Simulation summary

| compound | space group | theory | states at the Fermi level [per eV per atom] |
|---|---|---|---|
| Mg<sub>5</sub>AgSe<sub>6</sub> | C2/m | DFT (r2SCAN) | 0.44 |
| CrCoO<sub>4</sub> | I4<sub>1</sub>md | r2SCAN+U | 0.22 |
| GaPd<sub>3</sub>Sr<sub>2</sub>Si<sub>4</sub> | P-4m2 | DFT (r2SCAN) | 0.35 |
| SnFeMnTi | F-43m | DFT (r2SCAN) | 0.43 |
| RuFe<sub>3</sub>Hf<sub>2</sub> | P6<sub>3</sub>/mmc | DFT (r2SCAN) | 0.52 |
| τ-Al<sub>3</sub>Co<sub>20</sub>B<sub>6</sub> | - | DFT (r2SCAN) | 0.86 |
| AlCu<sub>4</sub>Ti | Cmmm | DFT (r2SCAN) | 0.31 |
| InCuTi<sub>2</sub> | I4/mmm | DFT (r2SCAN) | 0.40 |